Crystal & Space group & System & Functional & Remark & Result \\
\hline
tetragonal BaFe$_2$SnO$_6$ & P4/mmm, #123 & - & r2SCAN meta-GGA & - & spin polarisation of the electronic states near the Fermi level 41.27 %; largest local magnetic moment (spin contribution) 3.444 μB \\
tetragonal Sr$_2$Fe$_2$OS$_2$F$_2$ & I4/mmm, #139 & - & DFT (PBE) & doubtful & spin polarisation of the electronic states near the Fermi level -45.60 % \\
tetragonal VNbO$_4$ & I-4m2, #119 & - & DFT (PBE) & doubtful: differences from other cells or methods may come from unequal k-meshes, smearings or other settings & spin polarisation of the electronic states near the Fermi level 89.47 % \\
Mn3Co6Ga2Sn & P-3m1 & -3.6% uniaxial strain along [0001] & DFT (PBEsol) & doubtful: the average over energy may be far from the value at the Fermi level itself, and can even change the other way & spin polarisation of the electronic states near the Fermi level 58.77 % \\